DFT results

r2SCAN+U+rVV10 predicts that the (110) facet of monoclinic nickel perrhenate (C2/m) (terminated by half a plane of O over half a plane of O and Re) has an empty surface states below conduction bottom of 0.12 eV and a tensile surface stress averaged over directions of 0.0 N/m.
r²SCAN gives the (2-10) facet of triclinic Li2CuW2O8 (P-1) (terminated by O (out of CuO4) over LiO2, W, CuO3 (out of CuO4) and W) an empty surface states below conduction bottom of 0.30 eV and a tensile surface stress averaged over directions of 0.9 N/m.
r2SCAN+U predicts that the (001) facet of monoclinic Cr2Te4O11 (P2_1/c) (terminated by O over O and Te) has an empty surface states below conduction bottom of 0.87 eV and a tensile surface stress averaged over directions of 0.2 N/m.
r²SCAN gives the (011) facet of triclinic Na4MoO2N2 (P-1) (terminated by Na over Na and N) an empty surface states below conduction bottom of 0.20 eV and a tensile surface stress averaged over directions of 0.3 N/m.
r²SCAN predicts that the (11-2) facet of monoclinic Ba2Cd(BO3)2 (C2/m) (terminated by O over O and Ba) has an empty surface states below conduction bottom of 0.20 eV and a tensile surface stress averaged over directions of 0.7 N/m.
r2SCAN+U gives the (001) surface of Cr2SiO4 (Fddd) (ending in 2 O over Cr2Si) an empty surface states below conduction bottom of 0.41 eV and a tensile surface stress averaged over directions of 1.8 N/m.
r2SCAN+rVV10 gives the (10-1) facet of monoclinic K3BS3 (P2_1/c) (terminated by K over KS) an empty surface states below conduction bottom of 0.34 eV and a tensile surface stress averaged over directions of 0.1 N/m.
r²SCAN gives the (001) facet of Ruddlesden-Popper strontium orthostannate (I4/mmm) (terminated by O over Sr) an empty surface states below conduction bottom of 0.12 eV and a tensile surface stress averaged over directions of 1.5 N/m.
r²SCAN gives the (11-20) surface of La2ZnSnO6 (R-3) (ending in 2 O over O) an empty surface states below conduction bottom of 0.96 eV and a tensile surface stress averaged over directions of 1.8 N/m.
r²SCAN gives the (011) facet of orthorhombic Y2SiO4S (Pbcm) (terminated by O over S) an empty surface states below conduction bottom of 0.38 eV and a tensile surface stress averaged over directions of 2.3 N/m.
r²SCAN predicts that the (100) facet of tetragonal Ca4As2S (I-42d) (terminated by half a plane of S over 2 Ca) has an empty surface states below conduction bottom of 0.20 eV and a tensile surface stress averaged over directions of 0.4 N/m.
r2SCAN+rVV10 gives the (100) facet of orthorhombic Ba2MnS3 (Pnma) (terminated by Ba over S (out of MnS), Ba, S, Mn (out of MnS) and S) an empty surface states below conduction bottom of 0.47 eV and a tensile surface stress averaged over directions of 0.0 N/m.
r²SCAN gives the (102) facet of tetragonal zinc tetracyanoplatinate (P4_2/mcm) (terminated by N (out of CN) over C (out of CN) and CN) an empty surface states below conduction bottom of 0.17 eV and a tensile surface stress averaged over directions of 0.5 N/m.
r²SCAN gives the (001) facet of monoclinic La2Te4O11 (C2/c) (terminated by half a plane of O over Te) an empty surface states below conduction bottom of 0.45 eV and a tensile surface stress averaged over directions of 0.1 N/m.
r2SCAN+rVV10 predicts that the (100) facet of tetragonal SrBiS2F (P4/nmm) (terminated by SrBiS2F over SrBiS2F) has an empty surface states below conduction bottom of 0.36 eV and a tensile surface stress averaged over directions of 0.2 N/m.
r2SCAN+U predicts that the (110) facet of tetragonal CrNbF6 (I4/mmm) (terminated by half a plane of F over CrNbF4) has an empty surface states below conduction bottom of 0.33 eV and a tensile surface stress averaged over directions of 2.7 N/m.